DFT results

We ran DFT-PBEsol on As2HfSn2Zr (P4mm) and found that its DOS within ~0.2 eV of EF is 0.428 states/eV per atom, its intraband plasma frequency ωp (isotropic average) is 4.952 eV, its intraband plasma energy for polarisation parallel to the basal plane is 5.444 eV, its ħω_p,c is 3.781 eV, its ρ0λ averaged over transport directions is 14.43 10⁻¹⁶ Ω m² and its resistivity–mean free path product in the basal plane is 12.35 10⁻¹⁶ Ω m².